Q: What does DFT (r2SCAN) give for a Zn atom (neighbours O at 1.93, 2.01 and 2.02 Å; H at 1.68 and 1.99 Å; nearest metal Zn at 2.65 Å; 1.68 Å from the defect) at an O vacancy holding two H (charge +1; as two H on metals; the missing O was bonded to 1 In and 3 Zn; nearest metals Zn at 1.8 Å, Zn at 1.9 Å, Zn at 2.1 Å, In at 2.6 Å and Ga at 3.2 Å) in amorphous mixed oxide of indium, gallium and zinc in the atomic proportions 1:1:4 (remark: a learned potential made the glass; the isotropic part lacks core polarization; this form is never the stable one in HSE06)?
A: The isotropic value of the ⁶⁷Zn hyperfine A tensor is -1.4 MHz, the smallest-magnitude principal value of the ⁶⁷Zn hyperfine tensor is -1.0 MHz, the principal value of A(⁶⁷Zn) with the second-largest magnitude is 10.3 MHz and the principal value of A(⁶⁷Zn) with the largest magnitude is -13.4 MHz.

Task: estimate the rev-vdW-DF2//r²SCAN+rVV10 result for the reaction Al(acac)* + F* + Sn(acac)2(g) → Al(acac)2* + SnF(acac)(g) at a top Al atom (originally bonded to 5 F) on amorphous AlF3 (in-plane supercell area: 1.39 nm2) (remark: not checked against measurements; crowded by its periodic images; one site of one small amorphous model).
Answer: ΔE of ligand uptake -0.75 eV

Q: What does hybrid DFT (HSE06) give for the copper interstitial in monoclinic hafnium(IV) oxide (spin magnetic moments of 1 and 0 μB in charge states +2 and +1, respectively) (remark: such values missed their lab check)?
A: The Franck–Condon relaxation energy in charge state +2 after a vertical transition from charge state +1 is 1.91 eV and the Franck–Condon relaxation energy in charge state +1 after a vertical transition from charge state +2 is 1.47 eV.

Q: What does DFT (r2SCAN) give for an In atom (bonded to 5 O; 3.52 Å from the defect) at an O vacancy holding two H (charge 0; as two H on metals; the missing O was bonded to 1 In, 1 Ga and 2 Zn; nearest metals Ga at 1.8 Å, Zn at 2.0 Å, In at 2.2 Å, Zn at 2.3 Å and In at 3.6 Å) in amorphous InGaZnO4 quenched at 270 K/ps (remark: such values missed their lab check, which had only other elements; a learned potential made the glass)?
A: The C_Q (e²qQ/h) of ¹¹⁵In is -118 MHz and the electric field gradient asymmetry parameter is 0.77.

Task: estimate the optB88-vdW//rev-vdW-DF2 result for the reaction NH2* + O* → NH* + OH* on Si-terminated tetragonal MoSi2(112) (remark: not checked against measurements).
Answer: reaction energy relative to isolated adsorbed species, without coadsorbate interactions 0.00 eV

Task: estimate the ωB97M-V//ωB97X-D3(BJ) result for the reaction WF2Cl2(g) + e⁻ → WFCl2⁻(g) + F(g) (remark: not checked against measurements; a ground state's spin is unsure).
Answer: thermochemical threshold at 0 K 3.54 eV

Q: What does vdW-DF2 give for Hf(OEt)4 adsorbed on bare β-Mo2N(001) (non-dissociative adsorption, θ = 0.69 nm⁻²) (remark: the surface is metastable, as it has a lower form)?
A: The min. d(O–Mo), adsorbate O to surface Mo is 2.22 Å.

Q: What does a collision-limit estimate on ωB97M(2)//PBE0-D3(BJ) give for the gas-phase reaction SiF3(StBu) → SiF3 + StBu (remark: not checked against measurements)?
A: The log10 of the upper limit to the high-pressure-limit rate constant (s⁻¹) at 200 °C is -24.4, the log10 of the upper limit to the high-pressure-limit rate constant (s⁻¹) at 300 °C is -16.8 and the log10 of the upper limit to the high-pressure-limit rate constant (s⁻¹) at 400 °C is -11.4.